r²SCAN gives Se-doped a-Ti<sub>0.50</sub>(Si,Ge)0.50/Si<sub>0.5</sub>Ge<sub>0.5</sub> contact sample 13 (dopant on Si site 2, plane 5, coordination: 1 Ge + 3 Si) an added volume ΔV from the dopant of 7.31 Å³, an energy remaining after the dopant is removed of 0.00065 eV and a magnitude of the residual volume change after removing the dopant of 0.086 Å³.